First-principles data

We ran PBEsol on HSE06 geometries on the sulfur-sulfur pair (S_{O}–S_{O}) in baddeleyite-type HfO2 (charge -1, spin 1/2, on the O site with 3 Hf at a mean 2.08 Å and the O site with 3 Hf at a mean 2.08 Å, about C1 symmetry, nucleus: Hf with 5 O at 2.08 to 2.38 Å and 2 S at 2.41 to 2.45 Å, with the most spin) (remark: hardly checked against measurements for such a metal; the orbital term is left out, and may be large; the isotropic part lacks core polarization) and found that its ¹⁷⁷Hf Fermi contact hyperfine interaction is 38.4 MHz and its dipolar ¹⁷⁷Hf hyperfine coupling constant T (A∥ = a_iso + 2T) is 8.29 MHz.